Task: estimate the GGA-PBEsol result for RbAcIn2Br6 [R3, No. 146].
Answer: computed widest gap near the Fermi level 2.915 eV and computed gap between filled and empty levels 2.915 eV